| formula | symmetry | system | method | remark | result |
|---|---|---|---|---|---|
| La3ZnIn2 | P4/mmm | +1.5% equibiaxial strain in (001) | PET-MAD-S 1.6 (machine-learned potential) | - | lowest zone-centre optic mode frequency (negative when imaginary) 46.35 cm^-1 |
| Pt3SeS3Te2 | P3m1 | -1.2% equibiaxial strain in (0001) | r2SCAN+D3(BJ) | - | lowest zone-centre optic mode frequency (negative when imaginary) 26.90 cm^-1 |
| CuBi2CrO6 | C2/m | - | DFT-PBEsol | doubtful | lowest zone-centre optic mode frequency (negative when imaginary) -74.72 cm^-1 |
| TeAsCl | P6_3mc | - | DFT (LDA) | - | lowest zone-centre optic mode frequency (negative when imaginary) 26.89 cm^-1 |
| ZnGa2ZrN4 | I-4 | - | DFT-PBEsol | - | lowest zone-centre optic mode frequency (negative when imaginary) 164.4 cm^-1; orientationally averaged electronic relative permittivity ε_r,∞ 6.821; long-wavelength refractive index n_∞ averaged over polarisation directions 2.612; optical birefringence (extraordinary minus ordinary) -0.046 |
| ScNi4Cu | F-43m | at a pressure of 2 GPa | HISS | - | lowest zone-centre optic mode frequency (negative when imaginary) 123.8 cm^-1 |
| Pd8Te | I4/mmm | - | PET-OMat-S (machine-learned potential) | - | lowest zone-centre optic mode frequency (negative when imaginary) 61.82 cm^-1 |
| Sc2Zr2BiSb | I4mm | with the lattice vectors of Sc2Ti2BiSb | PET-OMat-S (machine-learned potential) | - | lowest zone-centre optic mode frequency (negative when imaginary) 78.88 cm^-1 |
| Zr3TaC2N2 | R-3m | -3% equibiaxial strain in (0001) | PET-OMat-S (machine-learned potential) | - | lowest zone-centre optic mode frequency (negative when imaginary) 110.5 cm^-1 |
| Cu2Ga2Ge | P-3m1 | - | MACE-MPA-0 (machine-learned potential) | - | lowest zone-centre optic mode frequency (negative when imaginary) 50.62 cm^-1 |
| Ga5Sb3N6As2 | P3m1 | on the lattice of Ga5Al3N6As2 | MACE-MPA-0 (machine-learned potential) | - | lowest zone-centre optic mode frequency (negative when imaginary) -55.86 cm^-1 |
| α-cristobalite SiO2 | - | - | DFT-PBEsol | - | lowest zone-centre optic mode frequency (negative when imaginary) 45.36 cm^-1 |
| Ba3Sr3O2Se4 | C2 | - | MACE-MPA-0+D3(BJ) (machine-learned potential) | - | lowest zone-centre optic mode frequency (negative when imaginary) -85.57 cm^-1 |
| Sc2YN3 | Cmcm | - | DFT-PBEsol | - | lowest zone-centre optic mode frequency (negative when imaginary) 129.6 cm^-1 |
| Al2NP | Pmc2_1 | -1% equibiaxial strain in (010) | DFT-PBEsol | - | lowest zone-centre optic mode frequency (negative when imaginary) 130.9 cm^-1; Tr(κ_L)/3 at 300 K 51.93 W m⁻¹ K⁻¹; isotropic average of the lattice thermal conductivity tensor at 300 K in the absence of isotopic disorder 51.94 W m⁻¹ K⁻¹ |
| Rb2MnCl4Br2 | I4/mmm | - | DFT (r2SCAN) | - | lowest zone-centre optic mode frequency (negative when imaginary) 34.35 cm^-1 |
| alpha-SnSe | - | +6.75% shear deformation between [010] and [100] | r2SCAN+rVV10 | - | lowest zone-centre optic mode frequency (negative when imaginary) 28.95 cm^-1 |
| CoPSe | P213 | - | DFT (r2SCAN) | - | lowest zone-centre optic mode frequency (negative when imaginary) 165.3 cm^-1 |
| Sr3Zn3BiAs2H3 | R3 | at a pressure of 7.5 GPa | DFT-PBEsol | - | lowest zone-centre optic mode frequency (negative when imaginary) 77.43 cm^-1 |
| InAl3P4 | P3m1 | - | GFN1-xTB (tight binding) | - | lowest zone-centre optic mode frequency (negative when imaginary) 48.25 cm^-1 |
| Ba2SrBr6 | P-62m | - | vdW-DF3-opt1 | - | lowest zone-centre optic mode frequency (negative when imaginary) 53.10 cm^-1 |
| IrO2 | P4_2/mnm | +2.25% shear deformation between [100] and [001] | DFT (r2SCAN) | - | lowest zone-centre optic mode frequency (negative when imaginary) 179.0 cm^-1 |
| LiCuGa2Se4 | I-42m | +1% uniaxial strain along [100] | DFT-PBEsol | - | lowest zone-centre optic mode frequency (negative when imaginary) 66.24 cm^-1 |
| Ti3Co2Ni3 | P-62m | - | DFT (r2SCAN) | - | lowest zone-centre optic mode frequency (negative when imaginary) 125.7 cm^-1 |